1. GaAs:Mn (F-43m, N_Mn = 6.9×10²⁰ cm⁻³, 3.12% of Ga sites), periodic array of neutral dopants, at the undoped r2SCAN lattice, site symmetry -43m, no spin-orbit coupling: r²SCAN (remark: not checked against measurements; one dopant per cell can't show mixed charge states) ratio of free-hole concentration to dopant concentration 1